Computed values

We ran DFT-HSE06 on neutral interstitial Sb (Sb_i) in Al2In4As5Sb (space group P3m1) (36-atom cell) and found that its calculated energy separation between the highest filled and lowest empty states is 0.000 eV. We ran HSE06+D3(BJ) on Rh substituting for W in 2H-WSe2 (space group P63/mmc) (1 in 8) and found that its calculated energy separation between the highest filled and lowest empty states is 0.000 eV. We ran DFT-HSE06 on a substitutional B impurity at the Si site (BSi) in ZnCu2SiSe2Te2 (space group C2) (1 in 4) and found that its calculated energy separation between the highest filled and lowest empty states is 0.000 eV. We ran r2SCAN+SOC on Mo substituting for Nb in NbVO5 (space group Pmn21) (25% Mo) and found that its calculated energy separation between the highest filled and lowest empty states is 0.649 eV. When a neutral Pr-site vacancy (VPr) in PrBa2SbO6 (space group R-3) (40-atom cell) is calculated with DFT-HSE06, the calculated energy separation between the highest filled and lowest empty states is 2.728 eV, the net spin magnetic moment per cell is 3 μ_B and the max. atomic spin moment ms is 1.068 μ_B. When a substitutional vanadium impurity at the Ge site in GeO2 (space group I4/m) (12.5% V) is calculated with DFT-HSE06, the calculated energy separation between the highest filled and lowest empty states is 3.081 eV, the net spin magnetic moment per cell is 1 μ_B and the max. atomic spin moment ms is 0.847 μ_B. When a substitutional N impurity at the O site (NO) in MoOCl3 (space group C2) (1 in 6) is calculated with HISS, the calculated energy separation between the highest filled and lowest empty states is 2.276 eV and the net spin magnetic moment per cell is 5 μ_B. When a substitutional Ni impurity at the Rh site (NiRh) (site 1 of 2) in RhSi3As2 (space group P1) (1 in 6) is calculated with r2SCAN+rVV10, the calculated energy separation between the highest filled and lowest empty states is 0.000 eV. When a neutral H interstitial in In3GaAs4 (space group R3m) (48-atom cell) is calculated with DFT-HSE06, the calculated energy separation between the highest filled and lowest empty states is 0.000 eV. When the vanadium niobium oxide VNbO4 (space group P2/c) is calculated with DFT-r2SCAN, the calculated energy separation between the highest filled and lowest empty states is 0.320 eV. We ran DFT-PBEsol on a neutral Si vacancy (next to 1 Ge and 3 Si) in GeSi2 (space group Pmna) (24-atom cell) (remark: doubtful) and found that its calculated energy separation between the highest filled and lowest empty states is 0.000 eV. We ran DFT-PBEsol on V substituting for Ti in TiSiC2 (space group Pmc21) (1 in 8) (remark: doubtful: it relaxed to a cell whose proportions differ from the given one's by over 8%) and found that its calculated energy separation between the highest filled and lowest empty states is 0.000 eV. We ran DFT-PBEsol on neutral In on the Sb site (InSb) in GaInAsSb (space group I212121) (32-atom cell) and found that its calculated energy separation between the highest filled and lowest empty states is 0.000 eV. When a substitutional Zr impurity at the Hf site (Zr_Hf) in magnesium vanadium hafnium oxide MgV2HfO6 (space group R3) (1 in 4) is calculated with DFT-HSE06, the calculated energy separation between the highest filled and lowest empty states is 2.298 eV, the net spin magnetic moment per cell is 16 μ_B and the max. atomic spin moment ms is 1.667 μ_B. We ran SCAN0 on a neutral O-site vacancy (VO) (next to 1 Ti and 1 Zr) in lead zirconium titanium oxide Pb3Zr2TiO9 (space group P3m1) (30-atom cell) and found that its calculated energy separation between the highest filled and lowest empty states is 2.048 eV. When rocksalt SnSe is calculated with DFT-r2SCAN (remark: doubtful: the k-points may have missed a band edge, or a crossing of bands), the calculated energy separation between the highest filled and lowest empty states is 0.033 eV. We ran rVV10 on a substitutional P impurity at the Se site (PSe) in tin platinum selenide Sn2PtSe6 (space group P-31m) (1 in 18) and found that its calculated energy separation between the highest filled and lowest empty states is 0.000 eV. When Hg2Cd2STe3 (space group R3m) is calculated with DFT (LDA), the calculated energy separation between the highest filled and lowest empty states is 0.000 eV. When Sn substituting for Sb (next to 1 Ga and 3 In) in In2Ga4AlSb7 (space group Imm2) (1 in 14) is calculated with DFT-HSE06 (remark: doubtful: the cell isn't fully relaxed), the calculated energy separation between the highest filled and lowest empty states is 0.000 eV. We ran DFT-HSE06 on a substitutional Cu impurity at the Sn site (CuSn) in SnGe3Se3Te (space group R3m) (1 in 4) and found that its calculated energy separation between the highest filled and lowest empty states is 0.000 eV. We ran DFT-HSE06 on Bi12O6GeS11 (space group Cmm2) (remark: doubtful: the moment doesn't fit the electron count, so bands are partly filled on this k-mesh) and found that its calculated energy separation between the highest filled and lowest empty states is 0.000 eV and its max. atomic spin moment ms is 0.333 μ_B. When a substitutional Ir impurity at the Ta site (IrTa) in tantalum oxide Ta2O5 (space group Cmmm) (1 in 8) is calculated with B3PW91, the calculated energy separation between the highest filled and lowest empty states is 1.802 eV and the net spin magnetic moment per cell is 1.995 μ_B. We ran DFT-r2SCAN on a substitutional Ni impurity at the Cd site (NiCd) in cinnabar CdTe (16.7% Ni) and found that its calculated energy separation between the highest filled and lowest empty states is 0.000 eV. When a substitutional As impurity at the N site (AsN) (site 1 of 4) in indium gallium nitride In4Ga3N7 (space group I-4m2) (14.3% As) is calculated with DFT-HSE06, the calculated energy separation between the highest filled and lowest empty states is 0.000 eV.